Q: What does PBE+D3(BJ) give for a sheet of WSSe (space group P-3m1) (2 layers)?
A: The cleaving energy is 0.62 J/m².

Task: estimate the PBEsol result for Bi substituting for Sn in Ba2TiSnO6 (space group Fm-3m) (1 in 4) (remark: doubtful).
Answer: total magnetization of the cell 0.406 μ_B and highest spin moment of any atom 0.089 μ_B